Simulation summary

Within RPBE, ordered PdGe0.25Si0.75 (space group Pm) is found to have an enthalpy of formation of -0.5 eV per atom.

NbMnC (space group Pnc2) was studied in SevenNet-0 (machine-learned potential), where its enthalpy of formation equals -0.1 eV per atom.

NaAu5 (space group P6/mmm) was studied in PET-OMat-S (machine-learned potential), where its enthalpy of formation equals -0.2 eV per atom.

ordered Na0.5Li0.5Te (space group P6_3/mmc) was studied in r²SCAN, where its enthalpy of formation equals -0.8 eV per atom.

Within AM05, Ge5SiN8 (space group R-3m) (remark: doubtful: it includes the strain energy of another functional's geometry) is found to have an enthalpy of formation of -0.3 eV per atom.

Within vdW-DF-C09, Ba2LaSbO6 (space group R-3) is found to have an enthalpy of formation of -2.9 eV per atom.

Sr2HfNbO6 (space group P4/mmm) was studied in LDA (remark: doubtful: it includes the strain energy of another functional's geometry), where its enthalpy of formation equals -3.5 eV per atom.

LuMn6Sn4Ge2 (space group P6/mmm) was studied in SCAN (remark: doubtful: it includes the strain energy of another functional's geometry), where its enthalpy of formation equals -0.2 eV per atom.